Simulation summary

1. S at the Σ3 (111)[1-10] symmetric tilt grain boundary in fcc Cu, substituting for Cu 2.1 Å from the boundary plane, one solute atom per 0.66 nm²: r2SCAN meta-GGA (remark: this method missed its lab check) segregation energy from a substitutional site in bulk Cu (negative if bound) -0.01 eV